Calculated properties

Compound, Symmetry, Theory, Density of states at the Fermi level with spin-orbit coupling [per eV per atom], SOC-corrected cohesive energy [eV atom⁻¹]
orthorhombic ScHfSi2, Amm2, r2SCAN meta-GGA, 0.37, 5.68